## monoclinic VCrB₂ [C2/m], periodic 2/2 multilayer
PBEsol results
ΔEf: -0.74 eV per atom